We ran DD-PBE0 on HSE06 geometries on a complex of interstitial oxygen and interstitial nitrogen (O_i–N_i) in 4H-SiC (No. 186) (4H polytype, charge 0, spin 1/2, about Cs symmetry, nucleus: Si with 4 C at 1.84 to 1.89 Å, 2.67 Å from the atom with the most spin, mean of 2 alike) (remark: this charge is never the stable one; the isotropic part lacks core polarization) and found that its isotropic ²⁹Si hyperfine coupling a is -87.5 MHz and its axial ²⁹Si hyperfine coupling b (A∥ = a + 2b) is -15.5 MHz. When Cr on Si's site in β-Si3N4 (P63/m) (charge -1, spin 3/2, about Cs symmetry, nucleus: Si with 4 N at 1.70 to 1.75 Å, 3.13 Å from the atom with the most spin, mean of 2 alike) is calculated with PBEsol on HSE06 geometries (remark: the isotropic part lacks core polarization), the isotropic ²⁹Si hyperfine coupling a is -13.8 MHz and the axial ²⁹Si hyperfine coupling b (A∥ = a + 2b) is -0.88 MHz. We ran DFT-HSE06 on a complex of a substitutional sulfur dopant and a substitutional carbon dopant (S_Si–C_Si) in Si (charge +1, spin 1/2, about C3v symmetry, nucleus: Si with 4 Si at 2.35 to 2.37 Å, 3.37 Å from the atom with the most spin, mean of 3 alike) (remark: sensitive to the k-mesh; rough, as it's sensitive to the k-mesh; the isotropic part lacks core polarization) and found that its isotropic ²⁹Si hyperfine coupling a is -34.0 MHz and its axial ²⁹Si hyperfine coupling b (A∥ = a + 2b) is -6.30 MHz.